compound, space group, functional, Fermi-level density of states [per eV per atom]
LaPdGe, I4_1md, DFT-r2SCAN, 0.55
Ti4Fe2In5, P2/m, DFT-r2SCAN, 0.51
Mn2PaO6, I4/mmm, r2SCAN+U, 0.15
Y5In2Bi2, Cmce, r2SCAN+rVV10, 0.40
SrAu2Al2, P4/nmm, DFT-r2SCAN, 0.45
Mn4AlGeC2, P-6m2, DFT-r2SCAN, 0.47
Hf6NiP2, P-62m, DFT-r2SCAN, 0.63
ordered Cs0.5Rb0.5Po2, P4/mmm, r2SCAN+rVV10, 0.31
TiNiCuGa, F-43m, DFT-r2SCAN, 0.41
W2O5, Cmmm, r2SCAN+U, 0.12
Cu3Te2, P-421m, DFT-r2SCAN, 0.78
SrCuAu2, R-3m, DFT-r2SCAN, 0.25
La4Rh3Ga, Pmm2, DFT-r2SCAN, 0.58
TaPd9In2, P4/mmm, DFT-r2SCAN, 0.25
NiPd8Al2, Immm, DFT-r2SCAN, 0.52
LaNi3PtB, P6/mmm, DFT-r2SCAN, 0.39
La2PtGa8, P4/mmm, DFT-r2SCAN, 0.35
Sr3YbMn2O8, Amm2, r2SCAN+U, 0.36
ZrTi2Co3, P4/mmm, DFT-r2SCAN, 0.54
Hf6MnFe5, Immm, DFT-r2SCAN, 0.22
CrMn2FeN, P4/mmm, DFT-r2SCAN, 0.65
SrYMg6, Amm2, DFT-r2SCAN, 0.72
La4B4Br5, C2/m, r2SCAN+rVV10, 0.053
LiLaGe2, Pnma, DFT-r2SCAN, 0.24
Zr3NiO, Cmcm, DFT-r2SCAN, 0.63
Nb2IrS6, C2/m, r2SCAN+rVV10, 0.16
Ba6Pt2NBr3, C2/m, r2SCAN+rVV10, 0.44
Nd2NiB10, Pbam, DFT-r2SCAN, 0.16
Sc2Pt9Bi, P4/mmm, DFT-r2SCAN, 0.51
Ca2ScPt4Ge3, P-4m2, DFT-r2SCAN, 0.56
Ir3CuGa4, I4/mmm, DFT-r2SCAN, 0.20
CuSb2, P-3m1, r2SCAN+rVV10, 0.43